Calculated properties

hexagonal Ba$_3$CaFe$_2$O$_9$ [P6$_3$/mmc] / r2SCAN+U / nearest-neighbour bond length d(Fe–O): 1.79 Å / nearest-neighbour bond length d(Ca–O): 2.25 Å / nearest-neighbour bond length d(Ba–O): 2.90 Å
Mg2ZnGa2 [Amm2] / r2SCAN / nearest-neighbour bond length d(Zn–Ga): 2.52 Å / nearest-neighbour bond length d(Mg–Zn): 2.87 Å / nearest-neighbour bond length d(Mg–Ga): 2.88 Å
cubic Sr$_7$Cu$_{44}$As$_{23}$ [Fm$\bar{3}$m] / r2SCAN / nearest-neighbour bond length d(Cu–As): 2.43 Å / nearest-neighbour bond length d(Sr–As): 3.18 Å
monoclinic PtAuSe$_4$ [C2/m] / r2SCAN+rVV10 / nearest-neighbour bond length d(Pt–Se): 2.52 Å / nearest-neighbour bond length d(Au–Se): 2.54 Å
monoclinic Tl$_3$CmCl$_6$ [P2$_1$/c] / r2SCAN+rVV10 / Cm–Cl nearest-neighbor distance: 2.70 Å / nearest-neighbour bond length d(Tl–Cl): 3.08 Å
cubic Mg$_6$CrO$_8$ [Fm$\bar{3}$m] / r2SCAN+U / nearest-neighbour bond length d(Cr–O): 1.92 Å / nearest-neighbour bond length d(Mg–O): 2.09 Å
tetragonal Nb$_6$MoRh [I4/mmm] / r2SCAN / nearest-neighbour bond length d(Nb–Mo): 2.79 Å / nearest-neighbour bond length d(Nb–Rh): 2.79 Å / nearest-neighbour Nb–Nb distance: 2.82 Å
orthorhombic Y$_3$Ni$_4$Zn$_4$ [Immm] / r2SCAN / nearest-neighbour Ni–Ni distance: 2.38 Å / nearest-neighbour bond length d(Ni–Zn): 2.46 Å / nearest-neighbour bond length d(Y–Ni): 2.85 Å
tetragonal Ca$_8$P$_5$Se [I$\bar{4}$] / r2SCAN / nearest-neighbour bond length d(Ca–P): 2.87 Å / nearest-neighbour bond length d(Ca–Se): 2.94 Å
orthorhombic SrNi$_6$In$_6$ [Immm] / r2SCAN / nearest-neighbour Ni–Ni distance: 2.65 Å / nearest-neighbour bond length d(Ni–In): 2.68 Å / nearest-neighbour bond length d(Sr–In): 2.99 Å
monoclinic PbLaBr$_5$ [P2$_1$/m] / r2SCAN+rVV10 / nearest-neighbour bond length d(La–Br): 2.91 Å / nearest-neighbour bond length d(Pb–Br): 2.97 Å
monoclinic Na$_2$MgHf$_2$S$_6$ [C2/m] / r2SCAN / nearest-neighbour bond length d(Hf–S): 2.55 Å / nearest-neighbour bond length d(Mg–S): 2.59 Å / nearest-neighbour bond length d(Na–S): 2.85 Å
monoclinic Y$_6$SnP$_2$Se$_3$ [C2/m] / r2SCAN / nearest-neighbour bond length d(Y–P): 2.78 Å / nearest-neighbour bond length d(Y–Se): 2.89 Å / nearest-neighbour bond length d(Y–Sn): 2.95 Å
ScCo6Si6 [P6/mmm] / r2SCAN / nearest-neighbour Si–Si distance: 2.32 Å / nearest-neighbour bond length d(Co–Si): 2.33 Å / nearest-neighbour bond length d(Sc–Si): 2.58 Å
tetragonal La$_2$Ni$_3$IrGa$_4$ [P$\bar{4}$m2] / r2SCAN / nearest-neighbour bond length d(Ni–Ga): 2.44 Å / nearest-neighbour bond length d(Ir–Ga): 2.47 Å / nearest-neighbour bond length d(La–Ga): 3.20 Å
hexagonal Ca$_4$Ta$_2$O$_9$ [P6$_3$/m] / r2SCAN / nearest-neighbour bond length d(Ta–O): 1.88 Å / nearest-neighbour bond length d(Ca–O): 2.28 Å
monoclinic BaMg$_{11}$Al [C2/m] / r2SCAN / nearest-neighbour bond length d(Mg–Al): 2.93 Å / nearest-neighbour Mg–Mg distance: 2.93 Å / nearest-neighbour bond length d(Ba–Mg): 3.72 Å
trigonal ScTlGeBr6 [#149] / r2SCAN+rVV10 / nearest-neighbour bond length d(Sc–Br): 2.65 Å / nearest-neighbour bond length d(Ge–Br): 2.78 Å / nearest-neighbour bond length d(Tl–Br): 3.24 Å
orthorhombic Sc$_6$NiAg$_2$ [Amm2] / r2SCAN / nearest-neighbour bond length d(Sc–Ni): 2.58 Å / nearest-neighbour bond length d(Sc–Ag): 2.88 Å
Mg6Zn2Sn [Immm] / r2SCAN / nearest-neighbour Zn–Zn distance: 2.45 Å / nearest-neighbour bond length d(Mg–Zn): 2.70 Å / nearest-neighbour bond length d(Zn–Sn): 3.00 Å / nearest-neighbour bond length d(Mg–Sn): 3.01 Å
triclinic SrLaFeVO$_6$ [P1] / r2SCAN+U / nearest-neighbour bond length d(V–O): 1.84 Å / nearest-neighbour bond length d(Fe–O): 1.97 Å / nearest-neighbour bond length d(La–O): 2.41 Å / nearest-neighbour bond length d(Sr–O): 2.49 Å
monoclinic Cs$_3$BP$_2$ [C2/c] / r2SCAN+rVV10 / nearest-neighbour bond length d(B–P): 1.77 Å / nearest-neighbour bond length d(Cs–B): 3.36 Å
monoclinic C$_6$H$_{15}$ClN$_2$O [P2$_1$] / r2SCAN+rVV10 / nearest-neighbour bond length d(H–N): 1.01 Å / nearest-neighbour bond length d(C–H): 1.09 Å / nearest-neighbour bond length d(C–O): 1.25 Å / nearest-neighbour bond length d(H–Cl): 2.08 Å
monoclinic Rb$_2$SmAcSe$_4$ [P2/m] / r2SCAN+rVV10 / nearest-neighbour bond length d(Sm–Se): 2.95 Å / nearest-neighbour bond length d(Ac–Se): 3.09 Å / nearest-neighbour bond length d(Rb–Se): 3.40 Å